{"compound": "tantalum nitride Ta3N5", "space_group": "#63", "system": "Co interstitial", "method": "HSE06", "remark": "a lower state may be missing; this method missed its lab check on levels", "zero phonon line (hole capture at charge +1) [eV]": 1.67, "relaxation energy (hole capture at charge +1) [eV]": 1.08}
{"compound": "bare NiSi(010), in the setting Pnma, whose b is the shortest axis", "system": "O atom (bonded to N, and to Si of the surface) of intact adsorbed Co(CO)3(NO), coverage 0.89 per nm²", "method": "RPBE ΔSCF on r2SCAN+rVV10 geometries", "remark": "its lab check passed, but had no case like this; the thin slab distorts; the surface is metastable, as it has a lower form; partly dissociated, with a bond stretched by over 18%; a bond of the surface opens", "core-level O 1s binding energy (from the Fermi level, calibrated to one measured line) [eV]": 531.08}
{"compound": "gas-phase ion-pair formation e⁻ + CuH(dmap) → Cu(dmap)⁺ + H⁻ + e⁻", "system": "dmap: 1-dimethylamino-2-propoxo", "method": "r2SCAN-D4//ωB97X-D3(BJ)", "remark": "not checked against measurements", "thermochemical threshold energy at 0 K [eV]": 8.65}
{"compound": "a-HfO2 with an OH site density of 6.7 sites/nm²", "system": "reaction O-[C6H15Si]* + HfCp(NMe2)3 → O-Hf(C5H5)(NMe2)2* + [C6H15Si]NMe2 (HfCp(NMe2)3 = (cyclopentadienyl)tris(dimethylamido)hafnium) at a full inhibitor layer of butyl(dimethylamino)dimethylsilane (bound by SiMe2(nBu)(NMe2) + H* → SiC6H15* + C2H7N; 2.5 per nm²), less one molecule per cell,, 1.19 nm² cell", "method": "r2SCAN+rVV10", "remark": "not checked against measurements; from a constrained structure, not a true saddle; one patch of a glass that a learned potential made", "transition-state energy (relative to the separated reactants) [eV]": 2.70, "activation barrier (from the adsorbed state) [eV]": 3.66}